Calculated properties

1. CsLuTi2O6 (space group Amm2): PBE ρ 6.108 g/cc, mean NN distance 1.988 Å, lattice parameter along the a axis 7.648 Å, b 5.787 Å, c 6.138 Å, mean Cs-site bond distance (CN = 20) 3.248 Å
2. SnGeS2Se2 (space group Pm, #6), uniaxial [001] strain of +2.4%: PBE+D3(BJ) lattice parameter along the a axis 5.809 Å, b 3.616 Å, c 6.460 Å, ρ 5.059 g/cc, mean NN distance 2.540 Å, shortest Se–X distance (X in the first shell) 2.563 Å